| compound | symmetry | theory | elastic constant C44 [GPa] | Poisson's ratio (Hill average) | longitudinal speed of sound in a polycrystal [km/s] | transverse speed of sound in a polycrystal [km/s] | elastic Debye temperature [K] |
|---|---|---|---|---|---|---|---|
| Cd₂Zn₅S₇ | R3m, #160 | MACE-MPA-0 (machine-learned potential) | 20.71 | 0.324 | 4.769 | 2.433 | 290.4 |